{"formula": "Y3GaSe2", "sg": "Immm", "case": "+2% biaxial strain in the (001) plane", "xc": "DFT (PBEsol)", "near-Fermi-level density of states (DOS, window half-width ≈ 0.2 eV) [states/eV per atom]": 0.247, "energy relative to the unstrained structure [meV/atom]": 7.885, "half-trace of the in-plane stress tensor (compression negative) [GPa]": 2.594}
{"formula": "SrPb2Bi", "sg": "P4/mmm", "case": "+1.6% biaxial strain in the (110) plane, other dimensions held", "xc": "DFT-LDA", "remark": "doubtful", "near-Fermi-level density of states (DOS, window half-width ≈ 0.2 eV) [states/eV per atom]": 0.565}
{"formula": "In4SnS3", "sg": "I4/mmm", "case": "on the lattice of In4GeS3", "xc": "HSE06 hybrid DFT", "near-Fermi-level density of states (DOS, window half-width ≈ 0.2 eV) [states/eV per atom]": 0.220}
{"formula": "GaAl2P3", "sg": "Immm", "case": "on the lattice of GaAl2As3", "xc": "DFT-LDA", "near-Fermi-level density of states (DOS, window half-width ≈ 0.2 eV) [states/eV per atom]": 0.508}
{"formula": "NbAg2Au", "sg": "I4/mmm", "xc": "HSE06 hybrid DFT", "near-Fermi-level density of states (DOS, window half-width ≈ 0.2 eV) [states/eV per atom]": 0.403, "mean carrier speed at the Fermi energy [10⁵ m/s]": 4.526}
{"formula": "Ti4O", "sg": "Pm-3m", "case": "on the lattice of Zr4O", "xc": "HSE06 hybrid DFT", "near-Fermi-level density of states (DOS, window half-width ≈ 0.2 eV) [states/eV per atom]": 0.590}
{"formula": "SrAgBi", "sg": "I41md", "case": "at 2 GPa", "xc": "DFT (PBEsol)", "near-Fermi-level density of states (DOS, window half-width ≈ 0.2 eV) [states/eV per atom]": 0.355}
{"formula": "Cu3Cd", "sg": "Pm-3m", "case": "on the lattice of Au3Cd", "xc": "optB88-vdW", "near-Fermi-level density of states (DOS, window half-width ≈ 0.2 eV) [states/eV per atom]": 0.366}
{"formula": "Ba2CuNiGe6", "sg": "Amm2", "case": "at 8 GPa", "xc": "AM05", "near-Fermi-level density of states (DOS, window half-width ≈ 0.2 eV) [states/eV per atom]": 0.300}
{"formula": "La2CuC", "sg": "Immm", "xc": "HSE06 hybrid DFT", "near-Fermi-level density of states (DOS, window half-width ≈ 0.2 eV) [states/eV per atom]": 0.532, "mean carrier speed at the Fermi energy [10⁵ m/s]": 3.954}
{"formula": "LaYCu2Ga6", "sg": "Amm2", "xc": "BLYP", "near-Fermi-level density of states (DOS, window half-width ≈ 0.2 eV) [states/eV per atom]": 0.319}
{"formula": "MoCu6Al", "sg": "P4/mmm", "case": "on the lattice of MoNi6Al", "xc": "DFT-LDA", "near-Fermi-level density of states (DOS, window half-width ≈ 0.2 eV) [states/eV per atom]": 0.647}